First-principles data

At the optB88-vdW//rev-vdW-DF2 level, adsorbed N2O → adsorbed N2 + adsorbed O on Ir(111) bearing 2.5 Me-amd ligands per nm² (1.61 nm² cell, Me-amd: N,N'-dimethylacetamidinate) (remark: the same calculation in rev-vdW-DF2 missed its lab check on clean surfaces' barriers) shows an activation barrier from the adsorbed reactant of 0.02 eV, a reverse activation barrier from the separately adsorbed products of 1.91 eV and an energy of the transition state relative to the gas-phase reactant of -1.11 eV. At the optB88-vdW//rev-vdW-DF2 level, the conversion of adsorbed Rh(cod) into adsorbed Rh(cyclo[CH2CH2CHCHCH2CHCHCH]) and adsorbed H on Rh(100) (cod: 1,5-cyclooctadiene) (remark: the same calculation in rev-vdW-DF2 missed its lab check) shows an activation barrier from the adsorbed reactant of 0.97 eV.